Calculated properties

Formula & Symmetry & Case & Functional & Lowest optical phonon at the zone centre (negative if imaginary) [cm⁻¹] \\
\hline
monoclinic ZrTe2S6 & C2/m, no. 12 & -3% biaxial strain in the (001) plane & PET-OMat-S+D3(BJ) (machine-learned potential) & 54.19 \\
cubic BaIn2O4 (barium indium oxide) & Fd-3m, no. 227 & - & MACE-MPA-0 (machine-learned potential) & 97.16 \\
cubic intermetallic CdLaAuGa & F-43m, no. 216 & - & DFT-PBEsol & 80.67 \\
orthorhombic intermetallic TaRhAl & Imma, no. 74 & - & DFT-PBEsol & 54.58 \\